## Al₃Sr₃N₅(101̄) surface (space group #2)
r²SCAN results
ionization energy: 2.52 eV

## BiAg₃Te₃(21̄1̄3) surface (space group #148)
r²SCAN results
ionization energy: 5.17 eV

## UO₄H₂(001) surface (space group #61)
r2SCAN+rVV10 results
ionization energy: 7.55 eV

## BaAg2O2 (space group P-3m1), (11-22) surface
r²SCAN results
ionization energy: 4.68 eV